TaO2F [P2_1/c] by r2SCAN+rVV10 -> crystallographic density Dx 7.82 g/cm^3, E_coh per atom 6.97 eV atom⁻¹
NaFeO2 [P21/c] by r2SCAN+U -> crystallographic density Dx 3.41 g/cm^3, formation energy with respect to competing phases 39 meV/atom [experimental value: NaFeO2 (phase not stated): density 4.05 g/cm³]
Heusler SnPd2Sc [Fm-3m] by PBE -> crystallographic density Dx 8.74 g/cm^3, formation energy with respect to competing phases -73 meV/atom, E_coh per atom 4.54 eV atom⁻¹, DOS at EF 0.47 per eV per atom
Ir3W [Pm-3m] by PBE -> crystallographic density Dx 21.38 g/cm^3, formation energy with respect to competing phases 74 meV/atom, E_coh per atom 7.88 eV atom⁻¹, DOS at EF 0.70 per eV per atom
Mg2LiNaF6 [Immm] by r2SCAN -> crystallographic density Dx 3.01 g/cm^3, formation energy with respect to competing phases 33 meV/atom, E_coh per atom 4.64 eV atom⁻¹
calcite LuBO3 [R-3c] by PBE -> crystallographic density Dx 6.70 g/cm^3, formation energy with respect to competing phases -43 meV/atom, E_coh per atom 7.01 eV atom⁻¹ [experimental value: LuBO3 (phase not stated): density 6.9 g/cm³]
Os6Re [Pnma] by r2SCAN -> crystallographic density Dx 22.35 g/cm^3, DOS at EF 0.56 per eV per atom
Tl2Ag2SiS4 [C2/c] by r2SCAN+rVV10 -> crystallographic density Dx 6.15 g/cm^3, formation energy with respect to competing phases -4 meV/atom, E_coh per atom 3.64 eV atom⁻¹
ZnCuScLu [P4/nmm] by PBEsol -> crystallographic density Dx 7.91 g/cm^3, DOS at EF 0.73 per eV per atom
Mg(ClO4)2·2H2O [C2/m] by r2SCAN+D3 -> crystallographic density Dx 2.32 g/cm^3, formation energy with respect to competing phases 49 meV/atom
Y4Pt3Hg [Pm] by r2SCAN -> crystallographic density Dx 10.30 g/cm^3, formation energy with respect to competing phases 15 meV/atom, E_coh per atom 5.39 eV atom⁻¹, DOS at EF 0.58 per eV per atom
O-form P2O5 by r2SCAN+rVV10 -> crystallographic density Dx 2.74 g/cm^3, E_coh per atom 5.20 eV atom⁻¹ [experimental value: density 2.72 g/cm³ (O-form, orthorhombic); P4O10 (amorphous): cohesive energy 1626.8 kcal/mol (298 K, thermochemical)]
half-Heusler HfPtPb [F-43m] by r2SCAN -> crystallographic density Dx 14.48 g/cm^3, E_coh per atom 5.74 eV atom⁻¹
MoIBr2 [Cmcm] by r2SCAN+U+rVV10 -> crystallographic density Dx 4.85 g/cm^3
FeCs2F5 [P4/mmm] by r2SCAN+U -> crystallographic density Dx 3.95 g/cm^3
Ag2TlAsS4 [I-42m] by r2SCAN+rVV10 -> crystallographic density Dx 5.61 g/cm^3, E_coh per atom 3.23 eV atom⁻¹
Mo3BaSe3 [P6_3/m] by r2SCAN -> crystallographic density Dx 6.91 g/cm^3, E_coh per atom 4.77 eV atom⁻¹, DOS at EF 0.35 per eV per atom
YAlB2O6 [R-3] by r2SCAN -> crystallographic density Dx 3.98 g/cm^3, formation energy with respect to competing phases 17 meV/atom, E_coh per atom 6.88 eV atom⁻¹
YBH6 [P-3] by PBE -> crystallographic density Dx 2.10 g/cm^3, E_coh per atom 3.32 eV atom⁻¹
U2O3Cl4 [C2/m] by r2SCAN+rVV10 -> crystallographic density Dx 4.71 g/cm^3, formation energy with respect to competing phases 30 meV/atom, E_coh per atom 5.56 eV atom⁻¹
Er2Cs3Sb3 [Pmmn] by r2SCAN -> crystallographic density Dx 5.15 g/cm^3
Mg3Ag [P63/mmc] by r2SCAN -> crystallographic density Dx 3.79 g/cm^3, formation energy with respect to competing phases 19 meV/atom, E_coh per atom 2.11 eV atom⁻¹, DOS at EF 0.29 per eV per atom
SbCH3Cl2 [P21/m] by r2SCAN+rVV10 -> crystallographic density Dx 2.77 g/cm^3, formation energy with respect to competing phases 64 meV/atom, E_coh per atom 3.37 eV atom⁻¹
NbFeSr2O6 [P4/mbm] by r2SCAN+U -> crystallographic density Dx 5.57 g/cm^3, formation energy with respect to competing phases 12 meV/atom